DFT results

compound; space group; theory; result
Sr3Pt2Ge4; #12; DFT-r2SCAN; resistivity times mean free path along worst axis 54.4 ×10⁻¹⁶ Ω m²
La5AuAl19; #107; DFT-r2SCAN; resistivity times mean free path along worst axis 29.3 ×10⁻¹⁶ Ω m²
Cu3Ag; #47; DFT-r2SCAN; resistivity times mean free path along worst axis 8.26 ×10⁻¹⁶ Ω m²
LaPtAu; C2/m; DFT-r2SCAN; resistivity times mean free path along worst axis 24.3 ×10⁻¹⁶ Ω m²
Sn4AsTe7; P-3m1; r²SCAN+rVV10; resistivity times mean free path along worst axis 52.3 ×10⁻¹⁶ Ω m²
Sc4PTeSe2; #10; DFT-r2SCAN; resistivity times mean free path along worst axis 34.7 ×10⁻¹⁶ Ω m²
MgZr3Cu4; #139; DFT-r2SCAN; "resistivity times mean free path along worst axis 15.5 ×10⁻¹⁶ Ω m²; spin polarisation of current -5 %"
Sc4NS2; #65; DFT-r2SCAN; resistivity times mean free path along worst axis 52.8 ×10⁻¹⁶ Ω m²
LaPd2SbAs; #129; DFT-r2SCAN; resistivity times mean free path along worst axis 57.1 ×10⁻¹⁶ Ω m²
K3Pu2HfSe6; C2/m; r²SCAN+rVV10; "resistivity times mean free path along worst axis 541 ×10⁻¹⁶ Ω m²; spin polarisation of current 100 %"
Sc4In2O; #139; DFT-r2SCAN; resistivity times mean free path along worst axis 125 ×10⁻¹⁶ Ω m²
LaPt3Al5; #62; DFT-r2SCAN; resistivity times mean free path along worst axis 33.3 ×10⁻¹⁶ Ω m²